Simulation summary

When TiTaAuN (P-3m1) is calculated with r²SCAN, the G is 66 GPa and the E is 179 GPa.

We ran r2SCAN+rVV10 on Be4ON2 (Fd-3m) and found that its G is 178 GPa and its E is 416 GPa.

When BiNbO5 (Cc) is calculated with r²SCAN, the G is 60 GPa and the E is 152 GPa.

We ran r²SCAN on Ga5Al3SiO14 (Cm) and found that its G is 99 GPa and its E is 253 GPa.

When Bi2Ge3O9 (P63/m) is calculated with r2SCAN+rVV10, the G is 37 GPa and the E is 91 GPa.

We ran r2SCAN+rVV10 on NaLi5LaSb3 (R3m) and found that its G is 31 GPa and its E is 74 GPa.

When D019 MgCd3 is calculated with r2SCAN+rVV10, the G is 18.6 GPa and the E is 50.4 GPa. As measured, MgCd3 (P63/mmc) has a shear modulus of 11 GPa (Voigt average from measured stiffnesses).

We ran r²SCAN on Zr8O7NS8 (P-4m2) and found that its G is 84 GPa and its E is 217 GPa.

When K2CdO2 (C2/c) is calculated with r²SCAN, the G is 16 GPa and the E is 44 GPa.

We ran r²SCAN on Cu23O12 (P222) and found that its G is 10 GPa and its E is 28 GPa.

We ran r²SCAN on PdAg3 (Cmmm) and found that its G is 36 GPa and its E is 98 GPa.

We ran r²SCAN on LaTaOF6 (P21) and found that its G is 23 GPa and its E is 59 GPa.

We ran r²SCAN on Li2In (Cmcm) and found that its G is 23 GPa and its E is 55 GPa.

When AgSc(CO3)2 (P63/m) is calculated with r²SCAN, the G is 21 GPa and the E is 58 GPa.

We ran r2SCAN+rVV10 on AgMg2GaTe4 (I-42m) and found that its G is 14 GPa and its E is 39 GPa.

When Cs5Y4O8 (R-3m) is calculated with r2SCAN+rVV10, the G is 11 GPa and the E is 27 GPa.

We ran r2SCAN+rVV10 on luzonite-type Ga3AlAs4 and found that its G is 47 GPa and its E is 116 GPa.

When Sc8InSe6S6 (C2/m) is calculated with r²SCAN, the G is 26 GPa and the E is 60 GPa.

When Lu3Au3Sb4 (R3m) is calculated with r²SCAN, the G is 31 GPa and the E is 79 GPa.

When GdGa18B5N24 (P1) is calculated with r²SCAN, the G is 115 GPa and the E is 290 GPa.

We ran r²SCAN on TmMgAu2 (Fm-3m) and found that its G is 29 GPa and its E is 79 GPa.

When PdCdSb (F-43m) is calculated with r²SCAN, the G is 24 GPa and the E is 66 GPa.

When ScZr2V3N3 (P4/mmm) is calculated with r²SCAN, the G is 131 GPa and the E is 324 GPa.

When Ga3Al5N8 (I-43m) is calculated with r²SCAN, the G is 124 GPa and the E is 310 GPa.